compound	symmetry	case	method	computed minimum direct band gap [eV]
Al4 As4 In1 Sb1	I-4m2	under 2 GPa	vdW-DF-cx	1.043
C2H6N10O2	P-1	-2% biaxial strain in the (001) plane	B1WC	4.690
As4 Cs1 N3 O6	P6/mmm	-	mBJ	4.191
Sn2GeS6	R-3	-	HSE06	2.202
Cs2 F6 Si1	Fm-3m	-	RS-DDH	12.53
Al6N2P3As	P3m1	at 8 GPa	HSE06	0.279
Cd1 Hg3 Te4	Amm2	-	HSE06	0.204
Mg1 O8 P2 Sn1	C2/m	under biaxial strain of -0.5% in the (010) plane	mBJ	4.922